{"compound": "Cs₂O₃Pb", "space_group": "Cmcm", "system": "+2% isotropic strain within the (001) plane", "method": "HSE06@PBE", "calculated minimum direct band gap [eV]": 2.844}
{"compound": "delafossite ScAgO2", "space_group": "R-3m", "method": "DFT-PBE", "m_h* (harmonic average over directions) [m0]": 0.740}
{"compound": "N₃Sc₂Y", "space_group": "Immm", "method": "DFT (r2SCAN)", "m_h* (harmonic average over directions) [m0]": 0.363}
{"compound": "Ag₂TaTi", "space_group": "P2/m", "method": "r2SCAN+rVV10", "V/N [Å^3/atom]": 17}
{"compound": "OSn", "system": "isolated sheet, uniaxial Δa/a_0 = -1%, with a the shortest lattice vector", "method": "DFT-PBEsol", "IP [eV]": 5.5}
{"compound": "Ge₆Si₅Sn", "space_group": "Pmm2", "system": "uniaxially strained by +0.75% along [010]", "method": "GFN1-xTB (tight binding)", "V/N [Å^3/atom]": 24}
{"compound": "W3Pt", "space_group": "P2/m", "method": "SCAN", "remark": "doubtful: it includes the strain energy of another functional's geometry", "ΔH_f [eV atom⁻¹]": 0.1}
{"compound": "PtS₂", "system": "isolated sheet", "method": "PET-OMat-S (machine-learned potential)", "average in-plane Young's modulus Y_2D [N/m]": 71.04}
{"compound": "F₃HgRb", "space_group": "Pm3̄m", "system": "ε_biax = +3% in the (001) plane, all other strains zero", "method": "DFT (r2SCAN)", "calculated minimum direct band gap [eV]": 2.781}
{"compound": "ε-NTa", "space_group": "P6̄2m", "method": "DFT (LDA)", "elastic stiffness constant C33 [GPa]": 731.6, "elastic stiffness constant C44 [GPa]": 213.3, "isotropic Poisson ratio (VRH)": 0.255, "longitudinal wave speed c_L in a polycrystal [km/s]": 6.471, "transverse sound velocity v_t of the polycrystalline aggregate [km/s]": 3.712, "Debye temperature Θ_D from the average sound velocity [K]": 552.0}
{"compound": "half-Heusler BiCoZr", "system": "uniaxially strained by -0.5% along [001]", "method": "DFT-PBEsol", "lowest Γ-point phonon frequency excluding acoustic modes (imaginary reported as negative) [1/cm]": 178.1, "mean high-frequency relative permittivity": 20.06, "n_avg (long-wavelength limit, mean over directions)": 4.479}
{"compound": "half-Heusler IrMnSb", "space_group": "F4̄3m", "system": "+0.75% isotropic strain within the (111) plane", "method": "DFT-PBEsol", "D(E) averaged from about 0.2 eV below to about 0.2 eV above E_F [states/eV per atom]": 0.448, "average Fermi velocity [10⁵ m/s]": 4.201, "spin polarization near the Fermi level [%]": 61.30, "maximum site-projected spin moment [Bohr magnetons]": 3.220, "strain-induced change in total energy [meV/atom]": 1.423, "mean in-plane normal stress in the tension-positive convention [GPa]": 1.632}